Calculated properties

Q: What does r²SCAN+rVV10 with PBEsol's Born charges and ε∞ give for SrTiO3 (perovskite, 8 f.u. cell, 4 Ba in place of Sr) (one quasi-random cell, (111) film at 0% biaxial strain, space group Cc, pseudocubic axes a ≤ b ≤ c, single domain at 0 K and fixed strain) (remark: this method missed its lab check; for one orientation of the dopants; seems to include a switch that may be irreversible; the cell is polar, so this may be a frozen ferroelectric's response; r2SCAN+rVV10 missed a lab check of how strain shifts anatase's soft mode; omits the quantum motion that keeps real SrTiO3 non-polar)?
A: The field-induced polarization perpendicular to the film at 1 MV/cm, for the softer field polarity is 45.19 μC/cm2 and the stored energy density at an out-of-plane field of 1 MV/cm in the softer direction is 3.70 J/cm³.

Q: What does DD-r²SCAN give for S on O's site next to Zr on Si's site in α-quartz SiO2 in P3221 (net spin 0 μB at charge +2 and 1 μB at charge +1, in a metastable form at charge +1) (remark: it has rearranged away from the named sites; a lower electronic state was found; such values missed their lab check)?
A: The vertical photoluminescence energy for electron capture at charge +2 is 3.55 eV and the vertical valence-band-to-defect transition energy, initial charge +2 is 7.03 eV.

Task: estimate the DFT-r2SCAN result for an O vacancy holding one H (charge -1; with two electrons trapped on metals) in amorphous In-Ga-Zn oxide (In:Ga:Zn = 2:1:1) (remark: not checked against measurements; a learned potential made the glass; without the cell's charged background, about 0.2 eV higher per unit of positive charge; with the core hole its sign may differ; most sites may ionize in a larger cell; some sites aren't minima in HSE06; some sites include a lasting rearrangement of the glass; most sites are probably less stable than at charge +1).
Answer: mean of 34 per-site averages of the initial-state O 1s XPS binding energy shift for oxygen within 4 Å of the defect, with respect to the same atoms in its absence -0.06 eV, ΔBE(O 1s) (initial state, with defect minus without for the same atoms, mean over O at r ≤ 4 Å from the defect, min over 34 sites) -0.24 eV and initial-state ΔEB(O 1s) (mean for the defect's O neighbors within 4 Å, referenced to the same atoms in the defect-free cell, highest of 34 sites) 0.17 eV

Q: What does PBEsol on HSE06 geometries give for a carbon–silicon defect pair (C(O)–Si(Zr)) in baddeleyite (O2Zr) (charge -1, spin 1/2, on the O site with 4 Zr at a mean 2.21 Å, about C1 symmetry, nucleus: Zr with 6 O at 2.07 to 2.31 Å and 1 C at 2.57 Å, 2.57 Å from the atom with the most spin) (remark: this charge is never the stable one; the isotropic part is numerically unsure by about 3 MHz; the isotropic part lacks core polarization)?
A: The ⁹¹Zr isotropic hyperfine coupling constant is -10.0 MHz.

Q: What does DFT-HSE06 give for interstitial H near the interface of SiO2 on Si0.75Ge0.25(110) strained to Si (4.3 Å into the amorphous SiO2 from interface 1, bonded to 1 Si at charge +1, bonded to 1 Si at charge -1) (remark: one site in one model; one charge is only metastable; its rebonding leaves an atom further out short of a bond; this method missed its lab check)?
A: The thermodynamic charge transition level ε(+1/0) referenced to the Si0.75Ge0.25 valence band maximum is 1.54 eV, the CTL (+1/0) depth below the Si0.75Ge0.25 CBM is -0.65 eV, the Fermi level above the amorphous SiO2 VBM at which charge states +1 and 0 have equal formation energy is 5.36 eV, the CTL (+1/0) depth below the a-SiO2 CBM is 2.11 eV, the thermodynamic charge transition level ε(0/-1) referenced to the Si0.75Ge0.25 valence band maximum is -0.69 eV and the CTL (0/-1) depth below the Si0.75Ge0.25 CBM is 1.59 eV.

Q: What does DFT-r2SCAN give for a lanthanum–sodium defect pair (La(Ca)–Na(Ca)) in fluorite CaF2 (charge 0, atom: F with 3 Ca at 2.40 Å and 1 La at 2.41 Å, 2.4 Å from the defect)?
A: The ground-state Bader charge of F is -0.84 e and the Bader charge difference Δq of F (defective minus pristine crystal) is 0.01 e.

Task: estimate the DFT-r2SCAN result for Al on Ga's site next to a vacancy of Ga in InGaZnO4 in P2/m (with its cations ordered, net spin 0 μB at charge -1 and 1 μB at charge -2, in a metastable form at charge -1) (remark: one charge is never the lowest (negative U); a lower electronic state was found; less sure for a partly filled level; such values missed their lab check).
Answer: free-to-bound emission linewidth at 0 K (electron capture in charge state -1) 0.32 eV

Task: estimate the detailed balance with unit sticking on r²SCAN+rVV10//rev-vdW-DF2 result for Al(N(CH3)2)2Cp adsorbed on Al/Ru-terminated RuAl(110) (remark: the same calculation in rev-vdW-DF2 missed its lab check on binding energies; an adsorbate's ring lies on the surface, and has nearly left its metal; the slab's lower magnetic state isn't used).
Answer: desorption rate constant at 200 °C, log10(k/s⁻¹) -24.9, desorption rate constant at 300 °C, log10(k/s⁻¹) -16.7 and desorption rate constant at 400 °C, log10(k/s⁻¹) -10.9

Task: estimate the HISS result for hydrogen interstitial defect in amorphous In-Sn-Zn oxide of metal composition In:Sn:Zn = 4:1:1 (150-atom supercell, sample 2, EF at the CBM, referenced to ½H2) (remark: a learned potential made the glass; the activation energy is too high, to judge by measurements on In-Ga-Zn oxides).
Answer: sum of the lowest formation energy and the long-range migration barrier, charge +1 -0.04 eV

Task: estimate the DFT-r2SCAN result for a substitutional antimony atom (Sb(W)) in W in Im-3m, no. 229 (remark: not checked against measurements).
Answer: dissolution energy of Sb, referenced to bulk Sb 2.09 eV

Q: What does DFT-HSE06 give for an O vacancy in the interface region of SiO2 on relaxed Si0.25Ge0.75(001) (at a depth of 0.3 Å in amorphous SiO2 from interface 1, 2-fold coordinated by Si) (remark: one site in one model)?
A: The net magnetic moment (spin only) in charge state 0 is 0.00 μ_B and the d(Si–Si), shortest across the vacancy in the 0 charge state is 2.42 Å.

Q: What does DFT-PBEsol give for interstitial phosphorus (P(i)) in corundum (Al2O3) (q = -1)?
A: The on-site spring constant k_min of phosphorus in the most compliant direction is 17.1 eV/Å², the on-site force constant of P along the intermediate principal axis is 34.0 eV/Å² and the on-site force constant of P along the stiffest direction is 39.9 eV/Å².

Q: What does r²SCAN+rVV10 with PBEsol's Born charges and ε∞ give for rock-salt CaO with 2 Zn for Ca in 16 formula units (one quasi-random cell, stress-free, space group Fmm2, pseudocubic axes a ≤ b ≤ c, single domain at 0 K and fixed strain) (remark: this method missed its lab check; functionals disagree on whether it's polar)?
A: The lowest principal static dielectric constant is 24.0, the intermediate principal component of the diagonalized static dielectric tensor is 28.1 and the static dielectric constant κ along the highest-permittivity principal axis is 58.0.

Q: What does DFT-r2SCAN give for an osmium-for-tungsten substitution (Os(W)) in Si2W in I4/mmm, no. 139 (chemical potentials bounded by the elemental phases or spontaneous vacancy formation, competing compounds not considered) (remark: not checked against measurements; may not be converged with the cell's size)?
A: The solution energy of Os under W-rich conditions, relative to bulk Os is 0.74 eV and the solution energy of Os under Si-rich conditions, relative to bulk Os is -0.20 eV.

Task: estimate the ωB97X-D3(BJ) result for the gas-phase abstraction SiH(N(CH3)2)3 + F → SiH(N(CH2)(CH3))(N(CH3)2)2 + HF.
Answer: entropy of reaction at 298 K and 1 bar 28.0 J/(mol K) and change in zero-point energy on reaction -11.1 kJ mol⁻¹

Task: estimate the optB86b-vdW on r²SCAN geometries result for a rhenium-for-aluminum substitution (Re(Al)) in AlN2Ti in I4_1/amd, no. 141 (ordered alloy) (remark: not checked against measurements).
Answer: Re impurity formation energy, referenced to bulk Re and bulk Al 2.54 eV

Task: estimate the r²SCAN+rVV10//rev-vdW-DF2 result for OH* dissociation to H* and O* on the Al-terminated Ni2Al3(10-11) surface (remark: the same calculation in rev-vdW-DF2 missed its lab check).
Answer: activation energy from the adsorbed reactant 0.86 eV

Task: estimate the B2GP-PLYP-D3(BJ)//ωB97X-D3(BJ) result for the gas-phase dissociative electron attachment e⁻ + MnCp(CO)2(PH3) → Mn(CO)2(PH3) + Cp⁻ (remark: not checked against measurements; the double hybrid and the other functionals disagree; spin-contaminated).
Answer: thermodynamic threshold energy at 0 K 4.74 eV

Task: estimate the DFT-PBEsol result for B substituting for Si at the coincidence interface of tetragonal MoSi2(110) with Ti(0001) (one solute atom per 0.71 nm², matched at 4:9 surface cells, rotated by 0.1°, Ti strained by 2.8% and 2.5%) (remark: the same calculation in r2SCAN missed its lab check; an idealized interface, with no sites tried inside the Ti; a lower structure may exist; a lower, rearranged form isn't counted; the conductor would break within itself first).
Answer: Rice-Wang change in work of separation per solute atom, solute on the MoSi2 fracture surface (negative if embrittling) 0.81 eV

Q: What does RPBE give for TiO2 in I41/amd (anatase structure, in shear on (011) along [100], other stresses relaxed) (remark: the same calculation in r2SCAN missed its lab check; the crystal gives way abruptly)?
A: The theoretical shear strength at the first true-stress peak is 9.33 GPa.

Task: estimate the harmonic transition-state theory on RPBE//rev-vdW-DF2 result for the reaction Sc(N(CH3)2)3* → Sc(CH3NCH2)(N(CH3)2)2* + H* on Al/Sc-terminated Al3Sc(111) precovered with 5.4 C2H5 per nm² (A = 2.03 nm²) (remark: the barrier may be too high, as the path starts above the reactants' lowest state; may be too fast, as any rise to the separated fragments isn't counted; the reactant is unbound in this method, so this means little).
Answer: 200 °C forward rate constant, log10(k/s⁻¹) -6.5, 300 °C forward rate constant, log10(k/s⁻¹) -3.2 and 400 °C forward rate constant, log10(k/s⁻¹) -0.9

Q: What does binary-encounter-Bethe (BEB) theory on G0W0 levels//ωB97X-D3(BJ) give for gaseous GaH2(SMe) (name: dihydrido(methanethiolato)gallium) (remark: not checked against measurements)?
A: The total electron-impact ionization cross section at 10 eV is 0.111 Å², the total electron-impact ionization cross section at 12 eV is 0.810 Å², the total electron-impact ionization cross section at 15 eV is 2.27 Å², the total electron-impact ionization cross section at 20 eV is 4.94 Å², the total electron-impact ionization cross section at 30 eV is 8.38 Å² and the total electron-impact ionization cross section at 50 eV is 10.8 Å².

Task: estimate the DFT-HSE06 result for P on In's site near the interface of pseudomorphic In0.5Ga0.5As on InP(001) (6.8 Å into the InP from interface 1, at a site bonded to 4 P) (remark: one site in one model; one charge is only metastable; this method missed its lab check; includes rebonding).
Answer: vertical CTL from q = -1 to q = 0 with respect to the In0.5Ga0.5As VBM 0.89 eV, E(q = 0, geometry of q = -1) − E(q = 0, relaxed geometry) 0.38 eV and ΔQ (0/-1) 10.2 amu^½ Å

Q: What does r²SCAN+rVV10 give for a regular Si-O bond near the interface of orthorhombic Hf0.5Zr0.5O2(100) on amorphous SiO2 (0.1 Å into the amorphous SiO2 from interface 2, total charge 0, reaction: among the atoms of Si-O + H2, a step that breaks Si-O and H-H and forms Zr-O, Si-H and O-H) (remark: one path at one site in one model; not checked against measurements)?
A: The reaction energy is 1.87 eV.

Task: estimate the r²SCAN-D4/SMD//B3LYP-D4 result for the oxidation of the Si-Si bond of SiH(OH)-Si by H2O2 with HCl in water, on an edge of a ten-atom silicon cage capped with H as on a (100) face (cluster model) (3 additional explicit water molecules, 1 M preassociated etchant, stepwise oxidation) (remark: this method missed its lab check; the change with temperature is unreliable).
Answer: common logarithm of the transition-state theory (TST) rate per bond per second with 1 molar pre-associated etchant at 80 °C 0.2

Task: estimate the PBE0-D3(BJ)/SMD//B3LYP-D4 result for the Ge-Si hydrolysis step in acidic wet etching of SiGe (modeled by the GeH3-SiH3 cluster) with aqueous H3O⁺ (3 extra explicit H2O, [etchant] = 1 M, direct route, no adduct) (remark: this method missed its lab check; the change with temperature is unreliable; ωB97M-V's barriers for Ge and SiGe are far above those from measured etch rates).
Answer: decadic logarithm of the Eyring–Polanyi rate per bond in s⁻¹ at 80 °C with etchant at 1 mol dm⁻³ -17.4 and decadic logarithm of the Eyring–Polanyi rate per bond in s⁻¹ at 160 °C with etchant at 1 mol dm⁻³ -13.3

Q: What does B2GP-PLYP-D3(BJ)//ωB97X-D3(BJ) give for gaseous Y(vinyl)3 (name: trivinylyttrium) (remark: not checked against measurements)?
A: The vertical ionization potential is 8.62 eV, the adiabatic IP (cation undergoes rearrangement) is 5.12 eV, the adiabatic electron affinity Eea is 0.36 eV and the anion vertical electron detachment energy (VEDE) is 0.77 eV.

Q: What does rev-vdW-DF2 give for the band of the symmetric Ge-H stretch of GeH3 bonded to Ge (one mode per cell) at the reacting site after the step Ge2H6(g) → Ge2H5* + H* (at the two atoms of one dimer (bare Si and bare Ge)) on otherwise H-covered Si(001)-2×1 (2.4 nm² cell) (remark: the product may have lower forms)?
A: The ω_harm is 2040 1/cm.

Task: estimate the LAK on r²SCAN geometries result for Zn2SnO4 (P4122) with Mo on 25% of the Sn sites (3.1×10²¹ cm⁻³) (periodic array of neutral dopants, at the undoped r2SCAN lattice, no spin-orbit coupling) (remark: not checked against measurements).
Answer: doping-induced shift of the lowest level of the split valence band edge (majority spin) -0.193 eV, spectral weight of the lowest majority-spin VBM-derived level 22 %, ΔE on doping, 2nd-lowest split VBM level (majority spin) 0.020 eV and majority-spin spectral weight of the second-lowest level of the split valence band edge 71 %

Task: estimate the r²SCAN+rVV10//rev-vdW-DF2 result for the reaction cyclo[CCHCHCHCH]* → cyclo[CCCHCHCH]* + H* on Si-terminated PtSi(011) (axes b < a < c) precovered with 12.7 Pt per nm² (A = 1.58 nm²) (remark: the same calculation in rev-vdW-DF2 missed its lab check on clean surfaces' barriers; the surface itself rearranges; the layer rearranges into a lower form than its reference; an adsorbed state may be short-lived; the layer has a lower arrangement that the search missed; counts from the reactant's rearranged layer; the top may be too high, as its layer is in a higher form than the reactant's; the layer is metastable).
Answer: activation energy from the adsorbed reactant 0.94 eV

Task: estimate the DFT-PBEsol result for a single Co adatom on a single pseudomorphic layer of Ni on Cu(111) (remark: not checked against measurements; the added element's arrangement is assumed).
Answer: adatom migration barrier for hopping in the most favourable direction 0.132 eV

Q: What does r²SCAN ΔSCF give for a zinc–vacancy defect pair (Zn(Ga)–V(O)) in beta-Ga2O3 in C2/m, no. 12 (charge -1, on the O site with 3 Ga at 1.84 to 1.94 Å and the Ga site with 6 O at 1.94 to 2.07 Å, atom: O with 3 Ga at 1.85 to 2.03 Å and 1 Zn at 2.06 Å, 2.1 Å from the defect) (remark: such values missed their lab check)?
A: The O 1s XPS chemical shift vs. the equivalent site in the defect-free crystal is -0.57 eV, the O 1s XPS chemical shift vs. the mean of all oxygen sites in the defect-free crystal is -0.46 eV, the O 1s BE shift due to initial-state effects, relative to the same lattice site in the pristine bulk is -0.61 eV and the core-hole screening component of the oxygen 1s XPS chemical shift vs. the same crystallographic site in the defect-free crystal is 0.04 eV.